Simulation summary

Crystal & Symmetry & System & Theory & Median free path (heat carriers) [nm] & Median speed (heat carriers) [km/s] & Median lifetime (heat carriers) [ps] \\
\hline
Na2Zn(SeO4)2·2H2O & P-1 & at 300 K & r²SCAN & 7.8 & 2.5 & 3.2 \\